With r²SCAN+rVV10, we obtain for an N atom (in C6H17HfN3; bonded to 2 C and Hf, and to Hf of the surface; N-C 1.38 to 1.47 Å, N-Hf 2.25 Å, N-surface Hf 2.39 Å) of the adsorbed product of the step O-Hf(NMe2)3* + O → O-Hf(NMe2)2(NMeCH2)* + OH (earlier: Hf(NMe2)4 binds at O-H and loses NMe2 as HNMe2) on hydroxylated monoclinic HfO2(-111), with 2.3 terminal OH and 2.3 bridging OH per nm² (coverage 0.76 per nm²) (remark: the product may have lower forms) a height above the adsorbate-free surface's top heavy atom of 0.6 Å.